First-principles data

Calculations on alpha′-Ag3In (Pm-3m) (at 20 GPa) with DFT-PBEsol (remark: without LO-TO splitting) yield a highest zone-center phonon of 218 cm⁻¹.

With vdW-DF-cx, we obtain for CaNi<sub>2</sub>Si (P6<sub>3</sub>/mmc, No. 194) a density of states within about 0.2 eV of the Fermi level of 0.561 states/eV per atom.

With DFT-PBEsol, we obtain for LiAsO<sub>2</sub> (lithium metaarsenite) (R-3m, No. 166) a calculated smallest direct gap of 1.545 eV.

Calculations on LiAuSb (P-43m, No. 215) with PET-OMat-S (machine-learned potential) yield a formation energy of -0.24 eV per atom.

Calculations on ordered FeGe<sub>0.25</sub>Si<sub>0.75</sub> (R3, No. 146) (ε<sub>biax</sub> = +2% in the (0001) plane) with DFT-PBE yield a strain normal to the (0001) plane of -1.252 %.

Calculations on Ta<sub>2</sub>Mo<sub>2</sub>S<sub>5</sub>Te<sub>3</sub> (Cm, No. 8) with PBE+D3(BJ) yield a formation energy of -0.77 eV per atom.

Calculations on TlGaS<sub>2</sub> (thallium thiogallate) (P-6m2, No. 187) with PET-OMat-S+D3(BJ) (machine-learned potential) yield a shear modulus (Hill average) of 16.87 GPa, a Young's modulus (Hill average) of 42.96 GPa, an elastic constant C11 of 77.90 GPa, an elastic constant C12 of 24.87 GPa, an elastic constant C13 of 12.49 GPa and an elastic constant C33 of 44.04 GPa.

With DFT-PBEsol, we obtain for Ba<sub>2</sub>Cu<sub>2</sub>PSb (P-6m2, No. 187) (ε<sub>biax</sub> = -1% in the (0001) plane) a volume of 25.3 Å³ per atom.

With PET-OMat-S (machine-learned potential), we obtain for CuAu-ordered Ga2PAs (P-4m2) an energy relative to the R3m order of -1.634 meV/atom.

Calculations on ordered Cd<sub>0.2</sub>Zn<sub>0.8</sub>Te (I-4m2, No. 119) with PET-OMAD-S (machine-learned potential) yield a volume of 29.2 Å³ per atom.

Calculations on ZrMoC<sub>2</sub> (R-3m, No. 166) (under an applied pressure of 9 GPa) with DFT-PBEsol yield a density of states within about 0.2 eV of the Fermi level of 0.309 states/eV per atom and a mean Fermi velocity of 5.186 10⁵ m/s.

Calculations on Au3AgSn4 (R3) with DFT-PBE yield a formation energy of -0.10 eV per atom.

With DFT-PBE, we obtain for Hf<sub>3</sub>N<sub>4</sub> (trihafnium tetranitride) (I-43d, No. 220) an electron effective mass of 0.57 electron masses.

Calculations on a 2D slab of ordered SnS<sub>0.5</sub>Se<sub>1.5</sub> with DFT-PBE (remark: doubtful) yield an ionization energy of 5.97 eV.

Calculations on ScBN2 (Cm) with PW91 yield a hole mass (harmonic mean over directions) of 1.074 m_e.

Calculations on Hf<sub>2</sub>TiN<sub>3</sub> (C2/c, No. 15) with DFT-PBE yield a volume of 11.1 Å³ per atom.

Calculations on PbSiN<sub>2</sub> (R3m, No. 160) with PET-MAD-S 1.6+D3(BJ) (machine-learned potential) yield a formation energy of -0.26 eV per atom.

With PET-OMat-S+D3(BJ) (machine-learned potential), we obtain for InGa<sub>2</sub>As<sub>3</sub> (P6<sub>3</sub>mc, No. 186) a volume of 24.8 Å³ per atom.

With DFT-PBE, we obtain for AlGa<sub>3</sub>SbP<sub>3</sub> (R3m, No. 160) a formation energy of -0.34 eV per atom.

With revPBE, we obtain for W<sub>5</sub>Mo<sub>2</sub> (Fmmm, No. 69) (ε<sub>biax</sub> = +2.25% in the (100) plane) a density of states within about 0.2 eV of the Fermi level of 0.517 states/eV per atom.

Calculations on ordered AlP<sub>0.25</sub>As<sub>0.75</sub> (Pmm2, No. 25) (ε<sub>biax</sub> = +2.25% in the (001) plane) with r2SCAN+D3(BJ) yield a calculated band gap of 1.58 eV.

With DFT-r2SCAN, we obtain for VZrGe<sub>2</sub> (Cmmm, No. 65) (under an applied pressure of 5 GPa) a volume of 16.0 Å³ per atom.

With DFT-PBE, we obtain for TaNb<sub>2</sub> (Fmmm, No. 69) (ε<sub>biax</sub> = -0.8% in the (001) plane) a lattice constant a of 3.284 Å, a lattice constant b of 4.660 Å, a lattice constant c of 14.20 Å, a density of 11.21 g/cm³, a mean distance to the nearest neighbour of 2.851 Å and a shortest distance from Nb to its first shell of neighbours of 2.851 Å.

Calculations on Ba<sub>4</sub>AlFeNb<sub>2</sub>O<sub>12</sub> (Amm2, No. 38) (uniaxially strained by +1.5% along [010]) with DFT-HSE06 yield a calculated band gap of 1.91 eV.